First-principles data

Calculations on SiSTe [#166] with r2SCAN+D3(BJ) yield a crystal density of 4.614 g/cm^3, a mean NN distance of 2.472 angstrom, a unit-cell parameter a of 3.513 angstrom, a lattice constant c of 37.93 angstrom and a mean Si-site bond distance (CN = 3) of 2.379 angstrom.
With DFT-r2SCAN, we obtain for TaNiGe [#186] a crystal density of 12.04 g/cm^3, a mean NN distance of 2.467 angstrom, a unit-cell parameter a of 4.091 angstrom, a lattice constant c of 5.941 angstrom and a mean Ta-site bond distance (CN = 14) of 2.830 angstrom.
Calculations on Y4Ge2Br3Cl [#8] with r2SCAN+D3(BJ) yield a crystal density of 4.555 g/cm^3, a mean NN distance of 2.869 angstrom, a unit-cell parameter a of 20.65 angstrom, a lattice parameter b of 4.106 angstrom, a lattice constant c of 7.106 angstrom and an angle β between the conventional lattice vectors a and c of 110.1 °.
Calculations on TaVCu6Zn4 [#139] with DFT-r2SCAN yield a crystal density of 9.435 g/cm^3, a mean NN distance of 2.583 angstrom, a unit-cell parameter a of 3.770 angstrom, a lattice constant c of 21.67 angstrom, an average distance d_avg from Ta to the 12 nearest atoms of 2.683 angstrom and an average distance d_avg from V to the 12 nearest atoms of 2.683 angstrom.